strontium indium germanide Sr3In4Ge2 in #12
functional: DFT (PBEsol)
volume: 27.5 Å^3/atom

Ag2Al2S2TeSe in #1
functional: HSE06 hybrid DFT
volume: 24.3 Å^3/atom